First-principles data

Calculations on molybdenum niobium nitride (Mo$_{2}$NbN$_{3}$) [No. 174] (+1.5% [0001] uniaxial strain) with revTPSS yield a density of electronic states g(E) within roughly 0.2 eV on either side of the Fermi level of 0.799 states/eV per atom.

Calculations on Cu2Sb [P4/nmm] (+1.5% biaxial strain in the (001) plane) with DFT (r2SCAN) yield a density of electronic states g(E) within roughly 0.2 eV on either side of the Fermi level of 0.281 states/eV per atom, an energy difference ΔE with respect to the unstrained lattice of 3.109 meV atom⁻¹ and an average in-plane normal stress (+ tensile, − compressive) of 1.950 GPa.

With DFT (PBEsol), we obtain for Sr2MnFeO6 [P4/mmm] a density of electronic states g(E) within roughly 0.2 eV on either side of the Fermi level of 0.275 states/eV per atom, a spin polarization near the Fermi level of 32.24 % and a largest local spin magnetic moment μ$_{spin}$ of 2.791 μB.

With DFT (PBE), we obtain for potassium iron arsenide (KFe$_{2}$As$_{2}$) [No. 139] a density of electronic states g(E) within roughly 0.2 eV on either side of the Fermi level of 0.815 states/eV per atom, a spin polarization near the Fermi level of -64.55 % and a largest local spin magnetic moment μ$_{spin}$ of 0.908 μB.